Simulation summary

formula	case	theory	TS imaginary mode frequency with a frozen slab (absolute value) [cm^-1]	ZPE correction to the forward barrier [eV]
reaction Ni(tmeda)Cl* → Ni(tmeda)* + Cl* on Si-terminated NiSi2(111)	tmeda: tetramethylethylenediamine	rev-vdW-DF2	64	-0.01